r2SCAN+D3(BJ) gives a 2D form of AgGaP$_{2}$S$_{6}$ in C2, No. 5 (2 layers) a cleavage energy of 0.31 J/m².
HSE predicts that a BaPdS$_{2}$(110) slab in Cmcm, No. 63 (17.0 Å film) has an ionization energy of 4.23 eV.